First-principles data

intermetallic NbAu (P4/nmm) by DFT-PBEsol => volume per atom 17.2 Å³ per atom
CsTlCu2Br3Cl (P1) by hybrid DFT (HSE06) => calculated bandgap 3.86 eV